First-principles data

PBEsol predicts that the (112̄0) face of Ba₄N₂HBr (space group R3̄m, No. 166) (8.0 Å slab) has an EA of 1.19 eV.

sX-LDA predicts that Cu₂ZnSiSe₄ (space group P1, No. 1) has a calculated band gap of 1.50 eV. In experiments on Cu2ZnSiSe4 (wurtz-stannite, Pmn21), the band gap is 2.2 eV (indirect, E parallel to c, extrapolated to 0 K).

PBEsol gives a neutral B vacancy in Mg2Pt6B (space group Fm-3m) (36-atom cell, from the pure elements) an E_form of 1.82 eV.

r²SCAN gives the (010) face of InGaNAs (space group Cm, No. 8) (3.7 Å slab) an average nearest-neighbor distance of 2.046 Å, a vertical distance between the film's topmost and bottommost nuclei of 3.505 Å and a closest atom–atom distance of 1.846 Å.

HSE06 gives the (010) surface of Na2CN2 (space group C2/m) (4.9 Å film) a calculated minimum direct band gap of 3.760 eV.

HSE12s predicts that the (100) surface of Co2WSi2 (space group I4/mmm) (3.5 Å film) has a calculated band gap of 0.00 eV.

MS0 predicts that an ytterbium-for-barium substitution in BaCrS₃ (space group P6₃/mmc, No. 194) (dopant: Yb, 25%) (remark: 4f moments left out) has an average DOS within approximately ±0.4 eV of the Fermi level of 0.508 states/eV per atom, a spin polarisation near the Fermi level of 53.48 %, a total spin moment per cell of 9.386 μB and a maximum local spin moment of 2.644 μB.

r²SCAN predicts that the (0001) face of Sc₃Ga (space group P6₃/mmc, No. 194) (9.8 Å slab) has an average nearest-neighbor distance of 2.970 Å, a vertical distance between the film's topmost and bottommost nuclei of 7.613 Å and a closest atom–atom distance of 2.880 Å.

r²SCAN gives a neutral silicon-site vacancy (4-fold site) in Ca₂Pt₄SnSi₃ (space group P4̄m2, No. 115) (30-atom simulation cell) an average nearest-neighbor outward relaxation at the defect site of 0.307 Å and a maximum atomic displacement in the host lattice of 0.372 Å.

PBEsol predicts that a silicon-for-arsenic substitution (site 4 of 4) in In₆GaP₃As₄ (space group R3m, No. 160) (1/16 substitution) has a ΔE_sub of 1.38 eV.

PBEsol gives a slab cut parallel to the (101̄0) plane of Zr₃C₂N (roughly 8 Å in thickness, corresponding to a {211} face of the cubic parent) an average DOS within approximately ±0.2 eV of the Fermi level of 0.612 states/eV per atom.

AM05 gives Ge₃Si (space group C2, No. 5) a calculated widest gap in the density of states around E_F of 0.590 eV and a calculated HOMO-LUMO gap of 0.590 eV.

HSE06+D3 predicts that an atomically thin sheet of ScSCl (space group Pmmn, No. 59) (1L nanosheet) has a calculated minimum direct band gap of 3.281 eV and a harmonic average of the effective mass of holes over crystal directions of 0.445 m₀.

r²SCAN predicts that LiBa₄B₃N₆ (space group Im3̄m, No. 229) has a mean atomic volume of 17.3 Å³/atom.

HISS gives Rb₂CdSnTe₄ (space group I4̄2m, No. 121) a calculated band gap of 1.90 eV.

r²SCAN+rVV10 predicts that a vanadium-for-aluminum substitution in MoSi2-type Cr₂Al (1/9 substitution) has an average DOS within approximately ±0.4 eV of the Fermi level of 0.702 states/eV per atom.